First-principles data

Crystal & Space group & Theory & r2SCANh band gap [eV] & r²SCANh direct–fundamental gap difference [eV] & measured \\
\hline
VNbF6 & P-1 & r²SCANh & 1.36 & 0.06 & - \\
Co5AsO8 & C2/m & r²SCANh & 1.30 & 0.00 & - \\
RuCrSrBaO6 & P63mc & r²SCANh & 1.70 & 0.07 & - \\
rhombohedral FeCuO2 & - & r²SCANh & 1.32 & 0.15 & band gap = 1.5 eV (delafossite) \\